Formula; Symmetry; Case; Method; Remark; E_f [eV/atom]; observed
Sn₂GeSeTe₂; P3m1, no. 156; -; PBE; -; -0.25; -
Sr2ZrRuO6; I4/m; -; PBE; doubtful: it includes the strain energy of another functional's geometry; -2.62; -
Sc₂InGaO₆; P1, no. 1; P1 ordering, 57% unlike pairs; vdW-DF-cx; doubtful: it includes the strain energy of another functional's geometry; -2.72; -
K₂NaV₆O₁₃; C2/m, no. 12; -; PBE+U; -; -2.39; -
Ca₂FeVO₆; C2/m, no. 12; -; PBE+U; -; -2.68; -
SrCa₂MgPb₂; Pmn2₁, no. 31; -; PBE; -; -0.43; -
IrNiCu; P3m1, no. 156; -; PBEsol; doubtful: it includes the strain energy of another functional's geometry; 0.09; -
MgSnN₂ (magnesium tin nitride); R3̄m, no. 166; -; PET-OMat-S+D3(BJ) (machine-learned potential); -; -0.49; -
Na₃Li₃Sb₂; P3m1, no. 156; -; r²SCAN; doubtful: it includes the strain energy of another functional's geometry; -0.61; -
BiAlSb₂Te₆; R3m, no. 160; -; rev-vdW-DF2; -; -0.20; -
cubic titanium trialuminide; -; -; PET-OMat-S (machine-learned potential); -; -0.38; TiAl3 (γ, I4/mmm): formation enthalpy = -142.3 kJ/mol
LiZn₂Tl; I4/mmm, no. 139; -; SevenNet-l3i5 (machine-learned potential); -; -0.03; -